DFT-r2SCAN predicts that LiVN2 (Pna21) has an electronic permittivity by r2SCAN of 8.64.
DFT-r2SCAN predicts that Ag₂SiSe₃ (Cmc2₁) has an electronic permittivity by r2SCAN of 7.59.
DFT-r2SCAN predicts that ScNbNi₂Sn₂ (I4̄2d) has an electronic permittivity by r2SCAN of 20.55.
DFT-r2SCAN predicts that Ga₂TeSe₂ (Cc) has an electronic permittivity by r2SCAN of 8.80.